Task: estimate the MACE-MPA-0 (machine-learned potential) result for orthorhombic ordered YZn₂Al₁.₅Ga₀.₅ (C222).
Answer: Hill shear modulus 49.90 GPa, Young's modulus (Voigt–Reuss–Hill average) 125.5 GPa, largest normal-mode wavenumber at the simulation cell's Brillouin-zone center 285.9 cm-1, formation energy referenced to the I4/mmm phases of YZn₂Ga₂ and YZn₂Al₂ 0.270 meV atom⁻¹, Poisson's ratio from the Hill-averaged bulk and shear moduli 0.258 and polycrystalline P-wave velocity 5.381 km/s

Q: What does hybrid DFT (HSE06) give for tetragonal intermetallic Y₂ZrZn (P4mm) (constrained to the Sc₂ZrZn lattice)?
A: The density of states within about 0.2 eV of the Fermi energy is 0.953 states/eV per atom and the mean Fermi velocity ⟨vF⟩ is 2.982 10⁵ m/s.

Task: estimate the DFT (r2SCAN) result for RbLiGeF6 (P312).
Answer: electron effective mass 0.66 m0

Task: estimate the DFT (r2SCAN) result for orthorhombic intermetallic CaNiAg (Imma).
Answer: ΔHf -0.11 eV per atom

Q: What does DFT (LDA) give for In5N3As2 (R3m)?
A: The density of states within about 0.2 eV of the Fermi energy is 0.163 states/eV per atom.

Task: estimate the hybrid DFT (HSE06) result for tetragonal ordered Hf₀.₂₅Zr₀.₇₅WN (I4mm).
Answer: ΔHf -1.16 eV per atom

Task: estimate the r²SCAN+rVV10 result for AuCrS2 (R-3m) (-1% biaxial strain in the (10-10) plane).
Answer: max. atomic spin moment ms 2.864 μ_B

Task: estimate the r²SCAN+D3(BJ)-ATM+SOC result for rhombohedral In₄Al₃N₇ (indium aluminum nitride) (R3m).
Answer: volume per atom 13.2 Å3/atom

Task: estimate the r²SCAN+SOC result for tetragonal Y₂Sc₂Ge₂N (I4/mmm).
Answer: density of states within about 0.2 eV of the Fermi energy 0.798 states/eV per atom

Q: What does r²SCAN+D4 give for 15R-zinc sulfide (R3m) (+4.5% (0001) biaxial strain)?
A: The strain energy is 36.80 meV atom⁻¹ and the mean in-plane stress σ∥ (positive = tensile) is 6.342 GPa.

Task: estimate the mBEEF result for orthorhombic intermetallic MgPtPdGa (Pmmm).
Answer: ΔHf -0.85 eV per atom

Q: What does DFT (LDA) give for orthorhombic Hf₂Nb₂CN₂ (Imm2)?
A: The density of states within about 0.2 eV of the Fermi energy is 0.389 states/eV per atom.

Q: What does DFT (LDA) give for ZrPdIn5 (P4/mmm)?
A: The volume per atom is 21.0 Å3/atom.

Q: What does DFT-PBEsol give for monoclinic SrGeNb₂O₈ (C2/m) (remark: doubtful)?
A: The electron effective mass is 1.93 m0.

Q: What does optPBE-vdW give for Al2Tl2SSe3 (P3m1)?
A: The volume per atom is 23.9 Å3/atom.

Task: estimate the hybrid DFT (HSE06) result for La3YSc4S12 (Pm).
Answer: theoretical band gap Eg 2.80 eV

Task: estimate the r²SCAN+rVV10+SOC result for trigonal TaNb₃Mo₂C₃ (tantalum niobium molybdenum carbide) (P3m1).
Answer: volume per atom 13.4 Å3/atom

Task: estimate the hybrid DFT (HSE06) result for tetragonal Cu₃Hg₂In₃Te₈ (copper mercury indium telluride) (P-4).
Answer: ΔHf -0.39 eV per atom

Task: estimate the DFT (r2SCAN) result for half-Heusler ZrPtPb.
Answer: C44 63.72 GPa, Poisson's ratio from the Hill-averaged bulk and shear moduli 0.310, polycrystalline P-wave velocity 4.181 km/s, shear sound speed (polycrystalline) 2.195 km/s and Debye temperature from elastic constants 258.7 K

Q: What does DFT-PBEsol give for tetragonal Ra₂MgF₆ (radium magnesium fluoride) (I4/mmm)?
A: The volume per atom is 15.5 Å3/atom.

Task: estimate the DFT-PBEsol result for trigonal Al₂BP₂As (P3m1) (remark: doubtful).
Answer: average high-frequency dielectric constant 9.798, mean phonon thermal conductivity κph at a temperature of 300 K 41.58 W/m-K, in-plane (⊥ c) lattice thermal conductivity at 300 K 45.79 W/m-K, κL,c(300 K) 33.17 W/m-K, average κL at 300 K (isotopically pure) 41.84 W/m-K and directionally averaged long-wavelength refractive index 3.130

Task: estimate the PBEsol+SOC result for orthorhombic BaCd₂CuO₄ (barium cadmium copper oxide) (Amm2) (remark: doubtful: it includes the strain energy of another functional's geometry).
Answer: formation energy referenced to the Cmmm phases of BaCu₃O₄ and BaCd₃O₄ 63.81 meV atom⁻¹

Task: estimate the HSE06+D3(BJ) result for rhombohedral intermetallic La₂IrNi (R3m).
Answer: volume per atom 25.5 Å3/atom

Task: estimate the hybrid DFT (HSE06) result for tetragonal iron disilicide.
Answer: density of states within about 0.2 eV of the Fermi energy 0.315 states/eV per atom and mean Fermi velocity ⟨vF⟩ 3.065 10⁵ m/s

Task: estimate the r²SCAN+rVV10 result for tetragonal Sr₂ZnO₂Cl₂ (I4/mmm).
Answer: electron effective mass 0.40 m0

Task: estimate the DFT-PBEsol result for orthorhombic ZrS₂ (zirconium disulfide) (Pca2₁).
Answer: lowest zone-centre optic mode frequency (negative when imaginary) 86.09 cm-1

Q: What does optB88-vdW give for tetragonal intermetallic HfTiMoPt (P4mm)?
A: The volume per atom is 17.0 Å3/atom.

Task: estimate the PBEsol+DMFT result for tetragonal MgAg₂TiSe₄ (magnesium silver titanium selenide) (I-4) (strained +2.25% in shear between [110] and [001]).
Answer: largest local d moment surviving at long times in the paramagnet 0.053 μ_B and largest instantaneous d-electron local moment 1.492 μ_B

Q: What does r²SCAN+SOC give for tetragonal intermetallic Nb₄Au (I4/m)?
A: The density of states within about 0.2 eV of the Fermi energy is 0.903 states/eV per atom.

Task: estimate the DFT-PBEsol result for tetragonal intermetallic MgWRh₂ (P4/mmm) (ε_biax = +4.5% in the (100) plane, all other strains zero) (remark: without LO-TO splitting).
Answer: highest Γ-point phonon frequency 214 cm-1

Q: What does hybrid DFT (HSE06) give for monoclinic Zr₄CN₂O (P2/m)?
A: The density of states within about 0.2 eV of the Fermi energy is 0.246 states/eV per atom.

Task: estimate the HLE17 result for GaAl3N3As (Pm).
Answer: density of states within about 0.2 eV of the Fermi energy 0.078 states/eV per atom